* aqueous conversion of [Al(C4H4O4)(H2O)5]⁺ (octahedral, singlet, ligand bound by 1 carboxyl O) to [Al(C4H5O4)(OH)(H2O)4]⁺ (octahedral, singlet, ligand bound by 1 carboxyl O, protonated at carboxyl O), balanced by liquid water; ligand, in any protonation state: succinate: ωB97M-V/SMD//B3LYP-D4 with no outer waters (remark: not checked against measurements) ΔG° at 25 °C 6.4 kJ/mol
* aqueous conversion of [Ca(OH)(H2O)6]⁺ (capped trigonal prismatic, singlet) to [Ca(OH)(H2O)4]⁺ (trigonal bipyramidal, singlet), balanced by liquid water: r2SCAN-D4/SMD//B3LYP-D4 with no outer waters (remark: not checked against measurements) ΔG° at 25 °C 19.8 kJ/mol
* the aqueous conversion of [Ti(H3SiO4)(OH)3(H2O)2] (distorted octahedral, singlet, ligand bound by 1 O, protonated at O ×3) to [Ti(H3SiO4)(OH)3(H2O)] (trigonal bipyramidal, singlet, ligand bound by 1 O, protonated at O ×3), balanced by liquid water; ligand, in any protonation state: silicate: ωB97M-V/SMD//B3LYP-D4 with no outer waters (remark: not checked against measurements) ΔG° at 25 °C -7.0 kJ/mol
* the aqueous conversion of [As(HPO4)(OH)4]⁻ (trigonal bipyramidal, singlet, ligand bound by 1 phosphoryl O, protonated at phosphoryl O) to [AsO(H2PO4)(OH)3]⁻ (trigonal bipyramidal, singlet, ligand bound by 1 phosphoryl O, protonated at phosphoryl O ×2), balanced by liquid water; ligand, in any protonation state: phosphate: r2SCAN-D4/SMD//B3LYP-D4 with no outer waters (remark: not checked against measurements) ΔG° at 25 °C 8.5 kJ/mol
* aqueous conversion of [TiF2(OH)3(H2O)]⁻ (distorted octahedral, singlet) to [TiOF2(OH)]⁻ (tetrahedral, singlet), balanced by liquid water: ωB97M-V/SMD//B3LYP-D4 with no outer waters (remark: not checked against measurements) ΔG° at 25 °C -14.7 kJ/mol
* aqueous conversion of [VOCl2(OH)(H2O)2] (distorted octahedral, singlet) to [VOCl2(OH)] (tetrahedral, singlet), balanced by liquid water: PBE0-D3(BJ)/SMD//B3LYP-D4 with no outer waters (remark: not checked against measurements) ΔG° at 25 °C -12.3 kJ/mol
* the aqueous conversion of [MoOF5]⁻ (octahedral, singlet) to [MoOF5(H2O)]⁻ (pentagonal bipyramidal, singlet), balanced by liquid water: ωB97M-V/SMD//B3LYP-D4 with 12 explicit outer waters and a learned potential's vibrations (remark: not checked against measurements; unsure by about 10 kJ/mol) ΔG° at 25 °C 25.0 kJ/mol
* the aqueous conversion of [Sn(NH3)3(H2O)2]²⁺ (roughly square pyramidal, singlet) to [Sn(NH3)3(H2O)]²⁺ (seesaw, singlet), balanced by liquid water: r2SCAN-D4/SMD//B3LYP-D4 with no outer waters (remark: not checked against measurements) ΔG° at 25 °C -4.7 kJ/mol
* the aqueous conversion of [RuO2(OH)(H2O)2]⁺ (trigonal bipyramidal, singlet) to [RuO(OH)3(H2O)2]⁺ (octahedral, singlet), balanced by liquid water: PBE0-D3(BJ)/SMD//B3LYP-D4 with no outer waters (remark: not checked against measurements; a closed shell was kept, though an open one is lower) ΔG° at 25 °C 22.8 kJ/mol
* aqueous conversion of [Al(C6H13NO4)(OH)(H2O)4]²⁺ (octahedral, singlet, ligand bound by 1 carboxyl O, protonated at alcohol O ×2 and amine N) to [Al(C6H12NO4)(H2O)2]²⁺ (octahedral, singlet, ligand bound by 2 alcohol OH, 1 amine N and 1 carboxyl O, protonated at coordinated alcohol O ×2), balanced by liquid water; ligand, in any protonation state: bicinate: r2SCAN-D4/SMD//B3LYP-D4 with no outer waters (remark: not checked against measurements) ΔG° at 25 °C 1.6 kJ/mol
* aqueous conversion of [TeO(OH)2(H2O)] (seesaw, singlet) to [Te(OH)4] (seesaw, singlet), balanced by liquid water: PBE0-D3(BJ)/SMD//B3LYP-D4 with no outer waters (remark: not checked against measurements) ΔG° at 25 °C 0.6 kJ/mol
* aqueous conversion of [In(C3H4N2)(H2O)5]³⁺ (octahedral, singlet, ligand bound by 1 ring N, protonated at ring N) to [In(C3H4N2)(H2O)7]³⁺ (dodecahedral, singlet, ligand bound by 1 ring N, protonated at ring N), balanced by liquid water; ligand, in any protonation state: imidazole: ωB97M-V/SMD//B3LYP-D4 with no outer waters (remark: not checked against measurements) ΔG° at 25 °C 33.3 kJ/mol
* aqueous conversion of [NbO(C2O4)(OH)2(H2O)]⁻ (distorted octahedral, singlet, ligand bound by 2 carboxyl O) to [NbO(C2O4)(OH)2]⁻ (square pyramidal, singlet, ligand bound by 2 carboxyl O), balanced by liquid water; ligand, in any protonation state: oxalate: LC-ωPBE-D3(BJ)/SMD//B3LYP-D4 with no outer waters (remark: not checked against measurements) ΔG° at 25 °C 3.0 kJ/mol
* aqueous conversion of [B(C4H4O6)(OH)] (trigonal planar, singlet, ligand bound by 2 alcohol O, protonated at carboxyl O ×2) to [B(C4H5O6)(OH)2] (trigonal planar, singlet, ligand bound by 1 alcohol O, protonated at alcohol O and carboxyl O ×2), balanced by liquid water; ligand, in any protonation state: L-tartrate: LC-ωPBE-D3(BJ)/SMD//B3LYP-D4 with no outer waters (remark: not checked against measurements) ΔG° at 25 °C 12.7 kJ/mol
* the aqueous conversion of [Ga(C3H5NO2S)(H2O)3]⁺ (octahedral, singlet, ligand bound by 1 amine N, 1 carboxyl O and 1 thiol S) to [Ga(C3H6NO2S)(OH)(H2O)3]⁺ (octahedral, singlet, ligand bound by 1 amine N and 1 carboxyl O, protonated at thiol S), balanced by liquid water; ligand, in any protonation state: L-cysteinate: LC-ωPBE-D3(BJ)/SMD//B3LYP-D4 with no outer waters (remark: not checked against measurements) ΔG° at 25 °C 12.1 kJ/mol
* aqueous conversion of [ReO3Cl(OH)(H2O)]⁻ (distorted octahedral, singlet) to [ReO3Cl(OH)]⁻ (trigonal bipyramidal, singlet), balanced by liquid water: r2SCAN-D4/SMD//B3LYP-D4 with no outer waters (remark: not checked against measurements) ΔG° at 25 °C -14.4 kJ/mol